DFT results

* P-doped Σ9 (221)[1-10] symmetric tilt grain boundary in fcc Rh, solute concentration per unit boundary area: 1.15 nm⁻²: r2SCAN meta-GGA (remark: this method missed its lab check) segregation energy at the most favorable segregation site, referenced to the lowest-energy bulk Rh site (negative means segregation is favorable) -1.75 eV